Simulation summary

At the GGA-PBEsol level, randomly distributed substitutional Ag on Ru sites in Ru (ruthenium metal) (P63/mmc) (concentration of 12.0 per 100 host sites) shows a typical distance from Ag to the nearest Ag of 2.68 Å, a typical distance from Ag to the nearest Ru of 2.67 Å and a typical distance from Ru to the nearest Ru of 2.58 Å.